First-principles data

Within N12-SX, monoclinic CsC2O2 (C2/m) (+2.4% uniaxial strain along [010], other dimensions held) is found to have a calculated energy gap of 4.31 eV.

C3BrN (P21/m) was studied in r2SCAN+rVV10+SOC, where its formation energy from the elements equals 0.70 eV/atom.